{"compound": "bare θ-TaN(0001), ending in Ta", "system": "surface Ta atom (bonded to 3 N, and to Cl and Mo of the adsorbate; 0.1 Å above the adsorbate-free surface's top heavy atom) beside reacted MoCl5 (split into Cl2Mo (on Ta) and 3 × Cl (on Ta)), coverage 1.12 × 10¹⁴ cm⁻²", "method": "RPBE ΔSCF on r²SCAN+rVV10 geometries", "remark": "its lab check passed, but had no case like this; the surface is metastable, as it has a lower form; other products may be lower", "Ta 4f7/2 binding energy shift relative to the substrate peak [eV]": -0.55}